[r2SCAN+rVV10] free-standing (111) slab of polar orthorhombic (Pca21) Hf0.5Zr0.5O2 with 5 cation layers, polar axis c, Hf and Zr in alternate planes, 1×2 cell, with 1 × (OH⁻ added on the positive face and H⁺ added on the negative face) per 91 Å² cell (remark: not checked against measurements; includes the effect of the field from its faces' net charge): slab energy in excess of the bulk crystal and free H2O at 0 K, divided by the total area of both surfaces = 1.414 J m-2, energy with respect to the bulk monoclinic (P21/c) phase and isolated H2O at 0 K = 439.1 meV per cation, H2O adsorption energy per pair of charges placed on the faces, relative to the clean slab (negative if exothermic) = -2.819 eV
[LDA on r2SCAN+rVV10 geometries] a free-standing (111) film of 5 cation layers cut from polar orthorhombic (Pca21) HfO2, polar axis c, with 1 × (O replaced by 2 F) on each face per 45 Å² cell (remark: not checked against measurements; includes the effect of the field from its faces' net charge): slab excess energy over the bulk crystal and isolated HF and H2O at 0 K, divided by the combined area of both faces = 0.803 J m-2, relative energy (references: monoclinic P21/c bulk, free HF and free H2O, 0 K) = 273.7 meV per cation, reaction energy relative to the bare film per O replaced by 2 F, consuming HF and releasing H2O (negative if favorable) = -2.427 eV
[one-shot HSE06 on r2SCAN+rVV10 orbitals and geometries] a free-standing (001) film of 8 cation layers cut from tetragonal (P42/nmc) ZrO2, indexed on a 3.6 × 3.6 × 5.2 Å cell, in-plane lattice relaxed, with areas as cut, bare (remark: not checked against measurements; the film left that phase as it relaxed, and what it became depends on the search): surface excess energy per unit area relative to the parent crystal, averaged over both sides = 0.878 J m-2, total energy relative to the bulk m-phase (P21/c) = 273.6 meV per cation
[LDA on r2SCAN+rVV10 geometries] isolated AlN(0001) slab of 6 cation planes built from the P6_3mc wurtzite phase, 2×2 cell, with 4 × (Cl⁻ added on the positive face and H⁺ added on the negative face) per 33 Å² cell (remark: not checked against measurements; unsure, as the film's gap is nearly or fully closed in r2SCAN+rVV10; includes the effect of the field from its faces' net charge): slab energy in excess of the bulk crystal and free HCl at 0 K, divided by the total area of both surfaces = 0.186 J m-2, E − E(bulk P63mc wurtzite + free HCl) at 0 K = 32.2 meV per cation, HCl adsorption energy per pair of charges placed on the faces, relative to the clean slab (negative if exothermic) = -3.666 eV
[LDA on r2SCAN+rVV10 geometries] free-standing brookite TiO2(100) slab with 2 cation layers, indexed on a 9.2 × 5.4 × 5.1 Å cell, bare (remark: not checked against measurements; the film left that phase as it relaxed, and what it became depends on the search): surface excess energy per unit area relative to the parent crystal, averaged over both sides = 0.918 J m-2, size of the vacuum-level shift from one face to the other = 0.00 eV